Simulation summary

An O atom (bonded to 2 In, 1 Ga and 1 Zn; to 3 In and 1 Zn without the defect; 3.80 Å from the defect) at an O vacancy holding one H (charge -1; as H on metal; the missing O was bonded to 3 In and 1 Zn; nearest metals Zn at 1.5 Å, Zn at 1.7 Å, Zn at 1.8 Å, Zn at 2.4 Å and Zn at 3.2 Å) in amorphous InGaZnO4 (a-InGaZnO4) was studied in LAK on r2SCAN geometries (remark: such values missed their lab check; a learned potential made the glass; metals trap two of the electrons, and in HSE06 such forms are almost never as stable as charge +1; includes a lasting rearrangement of the glass), where its ¹⁷O quadrupole coupling C_Q (eQV_zz/h) equals 2.23 MHz.
Within LAK on r2SCAN geometries, an O atom (bonded to 3 In; 3.27 Å from the defect) at an O vacancy holding one H (charge +1; as H on metal; the missing O was bonded to 2 In and 2 Zn; nearest metals Zn at 2.0 Å, In at 2.1 Å, In at 2.4 Å, Zn at 2.6 Å and Zn at 3.1 Å) in amorphous In-Ga-Zn oxide (In:Ga:Zn = 3:1:1) (remark: such values missed their lab check; a learned potential made the glass) is found to have a ¹⁷O quadrupole coupling C_Q (eQV_zz/h) of 5.78 MHz.
An O atom (bonded to 4 Zn at 1.92 to 2.02 Å) (the higher in coupling of 2 such) in amorphous indium zinc oxide with an atomic In:Zn ratio of 1:5 (defect-free, quenched sample 2) was studied in r2SCAN (remark: such values missed their lab check; a learned potential made the glass), where its ¹⁷O quadrupole coupling C_Q (eQV_zz/h) equals 1.69 MHz and its EFG asymmetry parameter η equals 0.37.
An O atom (bonded to 3 Zn; 3.20 Å from the defect) at an O vacancy (charge 0; the missing O was bonded to 1 Ga and 3 Zn; nearest metals Zn at 1.5 Å, Ga at 1.7 Å, Zn at 1.8 Å, Zn at 2.5 Å and Ga at 3.3 Å) in amorphous gallium zinc oxide with an atomic Ga:Zn ratio of 1:1 was studied in LAK on r2SCAN geometries (remark: such values missed their lab check; a learned potential made the glass), where its ¹⁷O quadrupole coupling C_Q (eQV_zz/h) equals 4.15 MHz.
An O atom (bonded to 2 In and 1 Ga; 3.41 Å from the defect) at an O vacancy holding one H (charge +1; as H on metal; the missing O was bonded to 2 In and 1 Ga; nearest metals Ga at 1.6 Å, In at 2.1 Å, In at 2.9 Å, In at 3.1 Å and Ga at 3.2 Å) in amorphous multicomponent oxide with In, Ga and Zn cations in a mole ratio of 4:2:3 was studied in HSE06 on r2SCAN geometries (remark: such values missed their lab check; a learned potential made the glass), where its ¹⁷O quadrupole coupling C_Q (eQV_zz/h) equals 5.87 MHz.
An O atom (bonded to 2 Ga and 1 Zn; 1.76 Å from the defect) at interstitial H (charge -1; as a hydroxyl; nearest metals Zn at 2.5 Å, Zn at 2.5 Å, Zn at 2.6 Å, Zn at 2.8 Å and Zn at 3.0 Å) in amorphous multicomponent oxide with In, Ga and Zn cations in a mole ratio of 1:3:6 was studied in LAK on r2SCAN geometries (remark: such values missed their lab check; a learned potential made the glass; it may ionize in a larger cell; metals trap two of the electrons, and in HSE06 such forms are almost never as stable as charge +1), where its ¹⁷O quadrupole coupling C_Q (eQV_zz/h) equals 3.27 MHz.
Within LAK on r2SCAN geometries, an O atom (bonded to 3 In; 2.10 Å from the defect) at an O vacancy (charge +2; the missing O was bonded to 3 In; nearest metals In at 2.2 Å, In at 2.4 Å, In at 2.6 Å, In at 3.2 Å and In at 3.6 Å) in amorphous In2O3 (a-In2O3) (remark: such values missed their lab check; a learned potential made the glass) is found to have a ¹⁷O quadrupole coupling C_Q (eQV_zz/h) of -3.81 MHz.
Within LAK on r2SCAN geometries, an O atom (bonded to 1 In, 1 Ga and 1 Zn; 1.72 Å from the defect) at interstitial H (charge -1; as a hydroxyl; nearest metals Zn at 2.4 Å, Zn at 2.6 Å, Zn at 2.6 Å, Ga at 2.7 Å and In at 2.7 Å) in amorphous multicomponent oxide with In, Ga and Zn cations in a mole ratio of 1:1:4 (remark: such values missed their lab check; a learned potential made the glass; the structure isn't a minimum in HSE06; it may ionize in a larger cell; metals trap two of the electrons, and in HSE06 such forms are almost never as stable as charge +1) is found to have a ¹⁷O quadrupole coupling C_Q (eQV_zz/h) of 4.18 MHz.
Within r2SCAN, an O atom (bonded to 1 In, 1 Ga and 1 Zn at 1.84 to 2.17 Å) in amorphous multicomponent oxide with In, Ga and Zn cations in a mole ratio of 2:2:1 (defect-free, quenched sample 1) (remark: such values missed their lab check; a learned potential made the glass) is found to have a ¹⁷O quadrupole coupling C_Q (eQV_zz/h) of 4.26 MHz and an EFG asymmetry parameter η of 0.72.
An O atom (bonded to 2 In and 2 Zn; 3.59 Å from the defect) at interstitial H (charge +1; as a hydroxyl; nearest metals Zn at 2.4 Å, Zn at 2.6 Å, In at 2.7 Å, In at 2.9 Å and Zn at 3.0 Å) in amorphous multicomponent oxide with In, Ga and Zn cations in a mole ratio of 5:1:6 was studied in LAK on r2SCAN geometries (remark: such values missed their lab check; a learned potential made the glass), where its ¹⁷O quadrupole coupling C_Q (eQV_zz/h) equals -2.02 MHz.
Within HSE06 on r2SCAN geometries, an O atom (bonded to 2 In and 2 Zn; 2.71 Å from the defect) at an O vacancy (charge 0; the missing O was bonded to 2 In and 2 Zn; nearest metals Zn at 1.6 Å, In at 2.0 Å, Zn at 2.2 Å, In at 2.6 Å and Zn at 2.7 Å) in amorphous indium zinc oxide with an atomic In:Zn ratio of 1:3 (remark: such values missed their lab check; a learned potential made the glass; it may ionize in a larger cell) is found to have a ¹⁷O quadrupole coupling C_Q (eQV_zz/h) of 3.31 MHz.
Within HSE06 on r2SCAN geometries, an O atom (bonded to 4 In; 3.06 Å from the defect) at an O vacancy holding one H (charge +1; as H on metal; the missing O was bonded to 3 In; nearest metals In at 2.0 Å, In at 2.3 Å, In at 2.4 Å, In at 3.1 Å and In at 3.6 Å) in amorphous In-Ga-Zn oxide (In:Ga:Zn = 10:1:1) (remark: such values missed their lab check; a learned potential made the glass; the sign means little, as η is near 1) is found to have a ¹⁷O quadrupole coupling C_Q (eQV_zz/h) of -2.77 MHz.